DFT results

Calculations on an Al atom (in C2H6Al; bonded to 2 C, and to 2 O of the surface) of reacted AlMe3 (split into C2H6Al (on Al and O) and CH3 (on Al)) on clean amorphous Al2O3 surface (adsorbate coverage of 0.90 per nm²) with HSE06 ΔSCF on r2SCAN+rVV10 geometries (remark: its lab check passed, but had no case like this; one small patch, and a learned potential made the glass; its calibration, in a metal, may not carry over; other products may be lower) yield a core-level Al 2p3/2 binding energy (from the vacuum level of the adsorbate-free surface, calibrated to one measured line) of 80.00 eV.